crystal; case; functional; remark; result
acid attack by aqueous H3O⁺ on the silicon nitride model cluster Si(NH2)3-NHSi(OH)3 with hydrolysis of its Si–N bond; microsolvated by 3 extra waters, 1 mol/L etchant, associative route; r²SCAN-D4/SMD//B3LYP-D4; this method missed its lab check; "ΔG(TS4) vs. separated reactants (3 H transfers, 25 °C) -32.4 kJ/mol; Gibbs free energy of the fourth intermediate (adduct) relative to the separated reactants at 25 °C -59.9 kJ/mol; G_rel (TS5, H transfer, 25 °C, zero at separated reactants) -54.7 kJ/mol; free energy of intermediate 5 (adduct) at 25 °C with respect to the separated reactants -56.9 kJ/mol; ΔG‡ of the Si-N bond-breaking transition state TS6 with respect to the separated reactants at 25 °C -38.2 kJ/mol; G(product complex) − G(separated reactants) at 25 °C -138.9 kJ/mol"
aqueous-phase rupture of the Si–O linkage in SiF3-OSi(OH)3, a cluster mimicking SiO2, by HF2⁻ in the presence of NH4⁺; 1 M pre-complexed etchant, +3 explicit H2O, associative route; LC-ωPBE-D3(BJ)/SMD//B3LYP-D4; this method missed its lab check; "relative Gibbs energy of TS4 (Si-O bond breaking, 25 °C, separated reactants set to zero) -15.4 kJ/mol; G(product complex) − G(separated reactants) at 25 °C -20.2 kJ/mol"
the aqueous cleavage of the Si-N bond of Si(OSiH3)(NH2)2-NHSiH3 (a cluster model of silicon oxynitride) by HF; 3 further explicit waters, etchant at 1 mol/L, associative path; ωB97M-V/C-PCM//B3LYP-D4; this method missed its lab check; "relative Gibbs energy of TS4 (hydrogen transfer, 25 °C, separated reactants taken as zero) -5.8 kJ/mol; Gibbs free energy of the fourth intermediate (adduct) relative to the separated reactants at 25 °C -14.9 kJ/mol; free energy of TS5 (Si-N bond breaking) at 25 °C with respect to the separated reactants -12.4 kJ/mol; G(product complex) − G(separated reactants) at 25 °C -89.6 kJ/mol"
aqueous cleavage of the Hf-O bond of Hf(OH)3-OTi(OH)3 (a cluster model of doped or mixed HfO2) by HF2⁻; 3 additional explicit waters, etchant concentration 1 mol/L, via initial coordination of the entering group to the metal; LC-ωPBE-D3(BJ)/SMD//B3LYP-D4; "this method missed its lab check; includes the metal's uptake of water; the metal may hold too few waters; forms with a further bridge, which can be much lower, were left out"; "relative Gibbs energy of TS4 (Hf-O bond breaking, 25 °C, separated reactants set to zero) -48.5 kJ/mol; G(product complex) − G(separated reactants) at 25 °C -86.6 kJ/mol"
aqueous-phase scission of the silicon–oxygen bond in SiF3-OSi(OH)F2 (a molecular model for SiO2) by the F⁻ ion; microsolvated by 3 extra waters, 1 mol/L etchant, associative route; LC-ωPBE-D3(BJ)/SMD//B3LYP-D4; "this method missed its lab check; the vibrations don't confirm a saddle"; relative Gibbs energy of TS4 (Si-O bond breaking, 25 °C, separated reactants set to zero) -11.2 kJ/mol
water attack on cluster-modeled SiO2 (Si(OH)F2-OSiH3) with Si-O bond rupture in aqueous solution; 3 additional explicit water molecules, pure water, associative mechanism; ωB97M-V/C-PCM//B3LYP-D4; this method missed its lab check; "relative Gibbs energy of TS4 (Si-O bond breaking, 25 °C, separated reactants set to zero) 45.1 kJ/mol; G(product complex) − G(separated reactants) at 25 °C 20.5 kJ/mol"
Sn–O bond cleavage in Sn(OH)3-OSn(OH)3 (a cluster model of SnO2) by aqueous NH2OH attacking through its O atom; 3 additional explicit waters, etchant concentration 1 mol/L, via initial coordination of the entering group to the metal; LC-ωPBE-D3(BJ)/SMD//B3LYP-D4; "this method missed its lab check; no saddle was found, so a constrained structure stands in for it; includes the metal's uptake of water; the metal may hold too few waters; forms with a further bridge, which can be much lower, were left out"; relative Gibbs energy of TS4 (Sn-O bond breaking, 25 °C, separated reactants set to zero) -46.8 kJ/mol
Si–O bond-breaking reaction in acid hydrolysis of SiGe oxide with H3O⁺(aq), modeled by the SiF3-OGe(OH)3 cluster; microsolvated by 3 extra waters, 1 mol/L etchant, associative route; ωB97M-V/C-PCM//B3LYP-D4; "this method missed its lab check; probably too high, as the hydronium must stay beside the bond"; "relative Gibbs energy of TS4 (Si-O bond breaking, 25 °C, separated reactants set to zero) 80.0 kJ/mol; G(product complex) − G(separated reactants) at 25 °C 70.8 kJ/mol"
the aqueous cleavage of the Si-N bond of Si(NH2)2(OH)-NHSiH3 (a cluster model of silicon nitride) by HF with H3O⁺; 3 further explicit waters, etchant at 1 mol/L, its parts already together, associative path; LC-ωPBE-D3(BJ)/SMD//B3LYP-D4; this method missed its lab check; "ΔG(TS4) vs. separated reactants (3 H transfers, 25 °C) -81.6 kJ/mol; Gibbs free energy of the fourth intermediate (adduct) relative to the separated reactants at 25 °C -137.4 kJ/mol; free energy of TS5 (Si-N bond breaking) at 25 °C with respect to the separated reactants -106.6 kJ/mol; G(product complex) − G(separated reactants) at 25 °C -141.6 kJ/mol"
Si–O bond cleavage in SiF3-OSi(OH)2F (a cluster model of SiO2) by OH⁻ in aqueous solution; microsolvated by 3 extra waters, 1 mol/L etchant, associative route; r²SCAN-D4/SMD//B3LYP-D4; this method missed its lab check; "Gibbs energy of the fourth transition state relative to the separated reactants (Si-O breaks and 3 H transfers, 25 °C) -36.7 kJ/mol; G(product complex) − G(separated reactants) at 25 °C -89.5 kJ/mol"
OH⁻-mediated Si–N bond breaking in the Si(NH2)(OH)2-N(SiH3)2 cluster model of silicon nitride in water; microsolvated by 3 extra waters, 1 mol/L etchant, associative route; ωB97M-V/C-PCM//B3LYP-D4; this method missed its lab check; "relative Gibbs energy of TS4 (Si-N bond breaking, 25 °C, separated reactants set to zero) 46.4 kJ/mol; G(product complex) − G(separated reactants) at 25 °C -22.1 kJ/mol"
aqueous-phase scission of the silicon–oxygen bond in SiF3-OSiH3 (a molecular model for SiO2) by HF; microsolvated by 3 extra waters, 1 mol/L etchant, associative route; PBE0-D3(BJ)/SMD//B3LYP-D4; this method missed its lab check; "G_rel of TS4 (Si-O scission, H transfer, T = 25 °C, isolated reactants as zero) 31.3 kJ/mol; G(product complex) − G(separated reactants) at 25 °C 6.9 kJ/mol"